Calculated properties

DFT (r2SCAN) predicts that NaBiTi2O6 (sodium bismuth titanate) in I4mm (remark: or more) has an electron mass in the heaviest direction of 50 mₑ and a hole mass in the heaviest direction of 50 mₑ.

r2SCAN+rVV10 gives NaBiTiO4 in Pbcm (remark: or more) an electron mass in the heaviest direction of 50 mₑ and a hole mass in the heaviest direction of 50 mₑ.